DFT results

formula & space group & system & functional & remark & substitution energy [eV] \\
\hline
Sr2CaSnTe4 & P2/m & Al substituting for Sn, 1 in 4 & vdW-DF & doubtful: it includes the strain energy of another functional's geometry & 0.8 \\